Calculated properties

compound  space group  system  method  lattice thermal conductivity (k<sub>L</sub>) [W/m·K]  κ<sub>lat</sub> without phonon-isotope scattering [W/m·K]  lattice thermal conductivity at a crystallite size of 100 nm [W/m·K]  phonon thermal diffusivity [mm²/s]  C<sub>V</sub> [MJ/(m³ K)]  anharmonic linewidth/frequency (heat-capacity-weighted, %)
HoGaO3  Pnma  at 300 K  r2SCAN meta-GGA  7.0  7.0  4.5  2.3  2.99  2.2